| Crystal | Symmetry | System | Theory | Remark | Result |
|---|---|---|---|---|---|
| RbScGeBr6 | #149 | (11-20) slab, 7.0 Å thick | DFT-r2SCAN | - | valence band maximum below the vacuum level 6.79 eV |
| Fe13Si2 (iron silicide) | #12 | (100) slab, 11.3 Å thick | DFT-r2SCAN | doubtful | work function Φ 4.26 eV |
| Cu2SiTe3 | Imm2 | (100) surface, 4.2 Å film | DFT-r2SCAN | - | valence band maximum below the vacuum level 4.75 eV |
| Ca-Ni-Cu compound CaNiCu4 | #187 | - | HSE03 | - | bulk modulus K 92 GPa |
| Co6AlGe (cobalt aluminum germanide) | #123 | neutral cobalt-on-germanium antisite defect, 32-atom cell, μ_i = μ_i(pure element) | DFT-r2SCAN | - | E_f 0.45 eV |
| ZnCd3Se4 (zinc cadmium selenide) | #215 | substitutional mercury impurity at the zinc site, 1 out of 4 | HSE06@PBE | - | calculated largest gap near E_F 1.319 eV; calculated energy separation between the highest filled and lowest empty states 1.319 eV |
| Ti-Pt-Au compound TiPtAu | #107 | (110) slab, 7.1 Å thick | r2SCAN+SOC | - | density of states N(E) averaged over approximately E_F ± 0.2 eV 0.662 states/eV per atom |
| In4GeS3 | #139 | (100) slab, 11.2 Å thick | PET-MAD-S 1.6 (machine-learned potential) | - | surface energy 0.30 J/m2 |